Calculated properties

tetragonal AgInSnSe<sub>4</sub> (I-4) by r²SCAN+rVV10 and r²SCAN => frequency of the most intense IR-active phonon 206 cm^-1, maximum IR mode intensity 332 km/mol, total infrared intensity 1013 km/mol, maximum polar LO phonon wavenumber 249 cm^-1
BaSe3 (P-421m) by r²SCAN+rVV10 and r²SCAN => frequency of the most intense IR-active phonon 131 cm^-1, maximum IR mode intensity 86.8 km/mol, total infrared intensity 449 km/mol, maximum polar LO phonon wavenumber 255 cm^-1
monoclinic tellurium pentoxide (P2<sub>1</sub>) by r2SCAN => frequency of the most intense IR-active phonon 660 cm^-1, maximum IR mode intensity 1075 km/mol, total infrared intensity 6720 km/mol, maximum polar LO phonon wavenumber 827 cm^-1
monoclinic bismuth orthoborate (P2<sub>1</sub>/c) by r2SCAN => frequency of the most intense IR-active phonon 1192 cm^-1, maximum IR mode intensity 1771 km/mol, total infrared intensity 5577 km/mol, maximum polar LO phonon wavenumber 1355 cm^-1
orthorhombic Mg<sub>3</sub>Fe<sub>2</sub>O<sub>7</sub> (Cmc2<sub>1</sub>) by r²SCAN+U and HSE06 => frequency of the most intense IR-active phonon 433 cm^-1, maximum IR mode intensity 1200 km/mol, total infrared intensity 12668 km/mol, maximum polar LO phonon wavenumber 739 cm^-1
monoclinic BaSr<sub>2</sub>CaTe<sub>4</sub> (P2/m) by r²SCAN+rVV10 and r²SCAN => frequency of the most intense IR-active phonon 113 cm^-1, maximum IR mode intensity 288 km/mol, total infrared intensity 1471 km/mol, maximum polar LO phonon wavenumber 185 cm^-1
orthorhombic BaLaCuSe<sub>3</sub> (Cmcm) by r²SCAN+rVV10 and r²SCAN => frequency of the most intense IR-active phonon 141 cm^-1, maximum IR mode intensity 327 km/mol, total infrared intensity 1200 km/mol, maximum polar LO phonon wavenumber 222 cm^-1
RhSbTe (P213) by r2SCAN => frequency of the most intense IR-active phonon 217 cm^-1, maximum IR mode intensity 703 km/mol, total infrared intensity 922 km/mol, maximum polar LO phonon wavenumber 236 cm^-1